Calculated properties

When the B20 CoSi (210) surface (spin-paired calculation) is calculated with r²SCAN, the E_vac − E_F is 4.9 eV. Experiment gives CoSi (P213) a work function of 4.87 eV (polycrystal). When the MnHfSi (210) surface (space group No. 62) is calculated with r²SCAN, the E_vac − E_F is 4.4 eV. We ran r²SCAN on the NiCo₄Mn₄ (11-20) surface (space group No. 164) and found that its E_vac − E_F is 4.5 eV. We ran r²SCAN on the AlGaLa (11-24) surface (space group No. 191) and found that its E_vac − E_F is 3.5 eV. When the (110) surface of Rh2VIn (space group Fm-3m) is calculated with r²SCAN, the E_vac − E_F is 4.4 eV. When the PdCo₂ (10-10) surface (space group No. 164) is calculated with r²SCAN, the E_vac − E_F is 4.6 eV. When the (001) surface of C3N (space group C2/m) is calculated with r2SCAN+rVV10, the E_vac − E_F is 3.0 eV. We ran r²SCAN on the Fe₂MoB₄ (121) surface (space group No. 71) and found that its E_vac − E_F is 4.8 eV. We ran r²SCAN on the Au₆Cs₅ (111) surface (space group No. 123) and found that its E_vac − E_F is 2.2 eV. When the Zn₂La (011) surface (space group No. 74) is calculated with r²SCAN, the E_vac − E_F is 2.7 eV. We ran r²SCAN on the (0001) surface of Ti6C (space group R-3) and found that its E_vac − E_F is 4.5 eV. We ran r²SCAN on the FeMnGe (10-12) surface (space group No. 164) and found that its E_vac − E_F is 4.4 eV. When the tetragonal V₅Si₃ (100) surface is calculated with r²SCAN, the E_vac − E_F is 3.6 eV. When the GaMn (111) surface (space group No. 51) is calculated with r²SCAN, the E_vac − E_F is 4.4 eV. We ran r²SCAN on the (11-20) surface of LaPd5 (space group P6/mmm) and found that its E_vac − E_F is 4.2 eV. When the Al₂GaMnAs₄ (103) surface (space group No. 121) is calculated with r²SCAN, the E_vac − E_F is 5.2 eV. We ran r²SCAN on the CaBaSi (10-10) surface (space group No. 189) and found that its E_vac − E_F is 1.9 eV. When the FeCdO₃ (100) surface (space group No. 62) is calculated with r²SCAN, the E_vac − E_F is 6.2 eV. When the Co₄Fe₄C (213) surface (space group No. 139) is calculated with r²SCAN, the E_vac − E_F is 4.5 eV. When the (111) surface of FeRhAl2 (space group P4/nmm) is calculated with r²SCAN, the E_vac − E_F is 4.8 eV. We ran r²SCAN on the Mn₃VNb₂ (10-17) surface (space group No. 166) and found that its E_vac − E_F is 3.8 eV. We ran r²SCAN on the Fe₂TmTe₄ (0001) surface (space group No. 164) and found that its E_vac − E_F is 5.2 eV. When the Ga₂CuCo (111) surface (space group No. 225) is calculated with r²SCAN, the E_vac − E_F is 4.5 eV. When the PtNi (100) surface (space group No. 51) is calculated with r²SCAN, the E_vac − E_F is 5.0 eV.